Simulation summary

crystal; space group; method; volume [Å³/atom]
Ge2SSe; P2_1/m, No. 11; LDA; 20
Ag2BrCl; R-3m, No. 166; PBE+D3(BJ); 23